Simulation summary

Within r2SCAN-D4/SMD//B3LYP-D4 with 12 explicit outer waters, the aqueous-phase complex formation step [BiF2(H2O)5]⁺ + F⁻ ⇄ [BiF3(H2O)4] + H2O (remark: the same calculation in ωB97M-V/SMD missed its lab check; the method's mean absolute error on like measurements is 1.9 log units) is found to have a log K for binding at 25 °C of 2.3. Within PBE0-D3(BJ)//ωB97X-D3(BJ), the gas-phase dissociative electron attachment e⁻ + InH2(SMe) → InH(SMe)⁻ + H (remark: not checked against measurements) is found to have a thermochemical threshold E_th(0 K) of 1.00 eV.